Calculations on an O atom (bonded to 3 In at 2.03 to 2.09 Å) in In2O3 in the amorphous state (defect-free, melt-quenched sample 5) with HSE06 on r²SCAN geometries (remark: such values missed their lab check; a learned potential made the glass) yield a ¹⁷O quadrupole coupling C_Q (eQV_zz/h) of 4.92 MHz.